Calculated properties

With HSE06+D3(BJ), we obtain for neutral antisite antimony on the tellurium sublattice (SbTe) (3-fold site) in BiSb₂Te₄ (#166) (28-atom simulation cell, with respect to the elemental phases) (remark: doubtful: it includes the strain energy of another functional's geometry) a formation energy of -0.07 eV.

Calculations on a neutral oxygen vacancy defect (VO) (site 2 of 3) in ordered Hf₀.₂₅Ti₀.₇₅O₂ (#71) (36-atom simulation cell, with respect to the elemental phases) with DFT (r2SCAN) (remark: doubtful) yield a formation energy of 5.29 eV.